HSE06 run on SnCdO2 (tin cadmium oxide) [Pm], under 1.5 GPa finished: calculated lowest direct band-gap energy E_dir = 1.320 eV
HSEsol run on Na3Cu5O4 (sodium copper oxide) [Cm] finished: calculated lowest direct band-gap energy E_dir = 2.245 eV
revPBE run on ScYN2 [P3m1], on the lattice of ScInN2 finished: calculated lowest direct band-gap energy E_dir = 2.945 eV
HSE06@PBE run on Zn8S7Se [Pm], -1.5% uniaxial strain along [010] finished: calculated lowest direct band-gap energy E_dir = 2.799 eV